Within r²SCAN+rVV10, TaSe2 [P63/mmc] is found to have an electron affinity (EA) of a single layer of 5.38 eV, a monolayer thickness between outermost atomic centers of 3.35 Å, a lattice strain on going from bulk to free-standing monolayer of 0.0 %, an interlayer spacing in the crystal of 6.46 Å and a shortest interatomic distance between layers of 3.70 Å.
B and P on each other's sites in zinc-blende BP [F-43m] (charge: 0) was studied in DFT-r2SCAN, where its energy required to interchange two atoms on nearby lattice sites equals 2.58 eV.
Within DD-RSH-CAM, a substitutional nitrogen impurity at the oxygen site (N_O) in AgBiCr₂O₈ [#82] (Wyckoff site 8g, x = 0.13, y = 0.74, z = 0.83) (remark: By its imaginary polar vibration the perfect crystal would distort at 0 K, and these numbers are for the undistorted form) is found to have a (+3/+2) defect level above the top of the valence band of 0.75 eV and a (+3/+2) defect level below the bottom of the conduction band of 2.55 eV.
Within DFT-HSE06, a carbon monovacancy (V_C) in ScAl₃C₃ [#194] (4f (1/3, 2/3, z) with z = 0.09) (remark: further charges may be stable) is found to have a (+2/+1) defect level above the top of the valence band of 0.74 eV, a (+2/+1) defect level below the bottom of the conduction band of 0.00 eV, a (+1/0) defect level above the top of the valence band of 0.74 eV and a (+1/0) defect level below the bottom of the conduction band of 0.00 eV.
The magnesium–fluorine complex (Mg_Al–F_O) in rhombohedral perovskite lanthanum aluminate was studied in DFT-HSE06, where its E_bind (F_O⁺¹ + Mg_Al⁺¹ → (F_O–Mg_Al)⁺², positive if bound) equals 0.21 eV, its E_bind (F_O⁺¹ + Mg_Al⁰ → (F_O–Mg_Al)⁺¹, positive if bound) equals 0.33 eV and its E_bind (F_O⁺¹ + Mg_Al⁻¹ → (F_O–Mg_Al)⁰, positive if bound) equals 0.41 eV.
A dilute La impurity in epsilon-Cu₃Sn [#59] was studied in DFT-r2SCAN (remark: it replaces Sn; with a chemical potential of 0.0 eV for the replaced atom), where its heat of solution with respect to the pure elemental solute equals 0.40 eV.
Within r²SCAN with HSE06 band edges, antisite gallium on the silicon sublattice (Ga_Si) in AgGaSiS₄ [#82] (in the growth environment that most promotes this defect) (remark: further charges may be stable) is found to have an energy of formation for net charge +1 with the electron chemical potential at the VBM of 1.32 eV, an energy of formation for net charge 0 with the electron chemical potential at the VBM of 1.00 eV and an energy of formation for net charge -1 with the electron chemical potential at the VBM of 1.70 eV.
Within r²SCAN+rVV10 with HSE06 band edges, a substitutional tellurium impurity at the bismuth site (Te_Bi) in Ba₂MgBi₂ [#36] (Wyck. 4a, frac. coords. 0 0.44 0.79, most defect-favoring growth limit) (remark: further charges may be stable) is found to have an energy of formation for net charge +1 with the electron chemical potential at the VBM of -0.07 eV and an energy of formation for net charge 0 with the electron chemical potential at the VBM of 0.87 eV.
Within DFT-HSE06, the (11-21) surface of Sr3ZnNb2O9 [P-3m1] (ending in O (out of NbO2) over NbO (out of NbO2) and SrO, from the bulk band edges) is found to have an electron affinity (EA) of 2.75 eV.
beta-zinc oxalate (011) (O-terminated, with O and C beneath, from the bulk band edges) was studied in DFT-HSE06, where its electron affinity (EA) equals 3.69 eV.
Within r²SCAN with HSE06 band edges, an oxygen monovacancy (V_O) in gamma-Ba₄Ta₂O₉ [#176] (6h position, fractional coordinates 0.47, 0.05, 0.25, optimal growth conditions for forming this defect) (remark: From another starting structure this defect rearranged the whole cell, so a lower form exists, its energies are upper limits, and its levels may be wrong) is found to have a formation energy (EF = Eg/2) of -0.58 eV.
Within DFT-HSE06, a substitutional lead impurity at the bismuth site (Pb_Bi) in Aurivillius-phase Bi₂W₂O₉ [#60] is found to have a (+1/-1) defect level above the top of the valence band of 1.11 eV and a (+1/-1) defect level below the bottom of the conduction band of 2.45 eV.
BaCoOS (010) [#63] (S-terminated, with Ba beneath) was studied in DFT-r2SCAN, where its calculated surface band gap equals 1.09 eV.
A substitutional magnesium impurity at the yttrium site (Mg_Y) in xenotime yttrium phosphate [#141] was studied in r²SCAN with HSE06 band edges (remark: further charges may be stable), where its E_ZPL (electron capture, initial charge 0) equals 6.46 eV, its relaxation energy for electron capture in charge state 0 equals 1.35 eV, its mean phonon energy Eph for capture of an electron by the 0 charge state equals 77 meV, its lower bound on the HR factor for electron capture at charge 0 equals 17.5, its classical nonradiative multiphonon (NMP) barrier for electron capture in charge state 0 equals 4.83 eV and its emission maximum assuming radiative electron capture by a center of charge 0 equals 5.11 eV.
Within DFT-r2SCAN, orthorhombic Cu₂MnGeS₄ (120) (CuS-terminated, with MnS and S beneath) is found to have a surface energy σ of 0.34 J/m².
Within DFT-r2SCAN, Rh₂CuGa (111) [#225] (Rh-terminated, with Cu beneath) is found to have a work function φ of 4.66 eV.
Y₆Zn₂₃ (110) [#225] (terminated by 2 Zn, with 2 Y beneath) was studied in DFT-r2SCAN, where its work function φ equals 3.73 eV.
Within DFT-HSE06, the (11-20) surface of Sc3MoO6 [R-3] (ending in O over Sc, from the bulk band edges) is found to have an electron affinity (EA) of 1.46 eV.
Within r²SCAN with HSE06 band edges, B vacancy in Ra2B5O9I [Pnn2] (site 4c at 0.26 0.99 0.13, in the growth that favours it most) (remark: further charges may be stable) is found to have an energy of formation for net charge +3 with the electron chemical potential at the VBM of 4.54 eV, an energy of formation for net charge +2 with the electron chemical potential at the VBM of 3.88 eV, an energy of formation for net charge +1 with the electron chemical potential at the VBM of 4.49 eV, an energy of formation for net charge 0 with the electron chemical potential at the VBM of 6.08 eV, an energy of formation for net charge -1 with the electron chemical potential at the VBM of 7.83 eV and an energy of formation for net charge -2 with the electron chemical potential at the VBM of 10.88 eV.
Within DFT-HSE06, a substitutional fluorine impurity at the sulfur site (F_S) in Cu₂InAlS₄ [#121] is found to have a (+1/0) defect level above the top of the valence band of 1.19 eV, a (+1/0) defect level below the bottom of the conduction band of 0.57 eV, a (0/-1) defect level above the top of the valence band of 1.20 eV and a (0/-1) defect level below the bottom of the conduction band of 0.56 eV.
LaY₇O₁₂ (001) [#15] (O-terminated, with YO, O and LaY beneath, from the bulk band edges) was studied in DFT-HSE06, where its electron affinity (EA) equals -0.01 eV.
Within r²SCAN+rVV10, the (001) surface of SrPdSb2 [Cmcm] (ending in SrPdSb2 over SrPdSb2) is found to have a tensile surface stress τ averaged over in-plane directions of 0.9 N/m.
Within DFT-r2SCAN, the (110) surface of DyZn12 [I4/mmm] (ending in half a plane of Zn over DyZn2) is found to have a work function φ of 4.12 eV.
Cu₂Al₂Te₃Se (110) [#5] (Cu-terminated, with Te and Cu beneath, from the bulk band edges) was studied in DFT-HSE06, where its electron affinity (EA) equals 3.35 eV.